DFT results

formula	space group	case	method	remark	solution energy of V relative to bulk V and bulk Al [eV]
rhodium aluminide	#221	vanadium incorporated on the Al sublattice	PBEsol on r²SCAN geometries	not checked against measurements	2.00